1. chlorinated monoclinic HfO2(-111), with 2.3 terminal Cl and 6.9 bridging Cl per nm², reaction Cl* + MoF6 → F* + MoF5Cl, 1.31 nm² cell, gas at 10 Pa: transition-state theory on ωB97M-V//r²SCAN+rVV10 (remark: r2SCAN+rVV10 missed its lab check on sticking probabilities; includes the strain of a crowded layer; the saddle covers only part of the step) log10 of the net rate per site in s⁻¹, ignoring competing reactions (150 °C) -7.4, log10 of the net rate per site in s⁻¹, ignoring competing reactions (250 °C) -6.2, log10 of the net rate per site in s⁻¹, ignoring competing reactions (350 °C) -5.3, log10 of the net rate per site in s⁻¹, ignoring competing reactions (450 °C) -4.7
2. bare W(110) surface, reaction WOCl4 → WOCl3* + Cl* at a full inhibitor layer of butanethiol (bound by BuSH → C4H9S* + ½ H2; 6.1 per nm²), less one molecule per cell,, at a gas pressure of 10 Pa, in a 1.48 nm² simulation cell: transition-state theory on optB88-vdW//r²SCAN+rVV10 (remark: not checked against measurements; a lower path may exist; from a constrained structure, not a true saddle; its electronic state is in doubt; the adsorbed precursor is ionized, so this holds only at about one per cell; the inhibitors move aside, over an unknown barrier; the product can fall back, so it assumes a further step that takes 1 s; the rate leaves out the wait in a deeper state, so may be far too fast; the reference layer relaxed to a lower form; the top may be a constrained point on the way into the layer; with estimated vibrations) log10 of the net rate per site in s⁻¹, ignoring competing reactions (250 °C) -0.7, log10 of the net rate per site in s⁻¹, ignoring competing reactions (400 °C) -1.5, log10 of the net rate per site in s⁻¹, ignoring competing reactions (550 °C) -3.7
3. clean TiN (100) facet, reaction [CH3S]* + Mo(CO)6 → [CH3S]Mo(CO)5* + CO at a full inhibitor layer of methanethiol (bound by MeSH → CH3S* + ½ H2; 6.2 per nm²), at a gas pressure of 10 Pa, in a 1.78 nm² simulation cell: transition-state theory on r²SCAN+rVV10 (remark: not checked against measurements; from a constrained structure, not a true saddle; with estimated vibrations) log10 of the net rate per site in s⁻¹, ignoring competing reactions (150 °C) -17.2, log10 of the net rate per site in s⁻¹, ignoring competing reactions (250 °C) -14.3, log10 of the net rate per site in s⁻¹, ignoring competing reactions (350 °C) -12.3
4. a-SiO2 with an OH site density of 4.1 sites/nm², reaction OH* + Si(OH)(OtBu)3 → C12H27O4Si* + H2O (Si(OH)(OtBu)3 = tris(tert-butoxy)(hydroxy)silane) at a full inhibitor layer of (dimethylamino)trimethylsilane (bound by SiMe3(NMe2) + H* → SiC3H9* + C2H7N; 2.8 per nm²), at a gas pressure of 10 Pa, in a 1.45 nm² simulation cell: transition-state theory on HSE06-D3(BJ)//r²SCAN+rVV10 (remark: not checked against measurements; one patch of a glass that a learned potential made; the slab has a lower form; with estimated vibrations) log10 of the net rate per site in s⁻¹, ignoring competing reactions (150 °C) -29.1, log10 of the net rate per site in s⁻¹, ignoring competing reactions (250 °C) -24.1, log10 of the net rate per site in s⁻¹, ignoring competing reactions (350 °C) -20.8
5. bare Cu(111) surface, reaction [C3H3N2]* + Ru(tmm)(CO)3 → [C3H3N2]Ru(tmm)(CO)2* + CO (Ru(tmm)(CO)3 = tricarbonyl(trimethylenemethane)ruthenium) at a full inhibitor layer of imidazole (bound by imidazole → C3H3N2* + ½ H2; 6.1 per nm²), less one molecule per cell,, at a gas pressure of 10 Pa, in a 1.48 nm² simulation cell: transition-state theory on optB88-vdW//r²SCAN+rVV10 (remark: not checked against measurements; a higher saddle may lie on the way; a spectator ligand has slipped on or left its metal; an unconfirmed saddle; the separated products may be too high; with estimated vibrations) log10 of the net rate per site in s⁻¹, ignoring competing reactions (150 °C) -19.2, log10 of the net rate per site in s⁻¹, ignoring competing reactions (250 °C) -15.8, log10 of the net rate per site in s⁻¹, ignoring competing reactions (350 °C) -13.4
6. bare Ru(0001), reaction [C4H6O2]H* + RuO4 → [C4H6O2]ORuO2(OH)* at a full inhibitor layer of butanoic acid (bound by nPrCOOH → C4H7O2* + ½ H2; 6.3 per nm²), less one molecule per cell,, 1.57 nm² cell, gas at 10 Pa: transition-state theory on optB88-vdW//r²SCAN+rVV10 (remark: not checked against measurements; an unconfirmed saddle; the adsorbed precursor is ionized, so this holds only at about one per cell; with estimated vibrations) log10 of the net rate per site in s⁻¹, ignoring competing reactions (150 °C) -7.9, log10 of the net rate per site in s⁻¹, ignoring competing reactions (250 °C) -6.4, log10 of the net rate per site in s⁻¹, ignoring competing reactions (350 °C) -5.6